When CsRbPuO3 in C2/c is calculated with r2SCAN+U, the principal EFG component V_zz at the Cs site is 13.0 ×10²¹ V/m², the quadrupole asymmetry parameter for cesium is 0.16, the abs(C_Q) for Cs is 1.08 MHz, the maximum cesium nuclear quadrupole resonance (NQR) frequency is 0.231 MHz, the principal EFG component V_zz at the Rb site is -5.66 ×10²¹ V/m² and the quadrupole asymmetry parameter for rubidium is 0.05.